DFT results

Calculations on triclinic Ga3Al3AsP5 in #1 (at 2 GPa) with GW (G₀W₀@PBE) yield a calculated bandgap of 2.04 eV.

Calculations on tetragonal LuBiAl2O6 in #123 with GGA-PBEsol yield an average electron effective mass of 0.32 m0.